rhombohedral GaAl7N4Sb4 in R3m
functional: optB88-vdW
DOS within ~0.4 eV of EF: 0.289 states/eV per atom

trigonal Ti3Sn2S5Se5 in P3m1, at 6 GPa
functional: HSE06+D3(BJ)
DOS within ~0.4 eV of EF: 0.124 states/eV per atom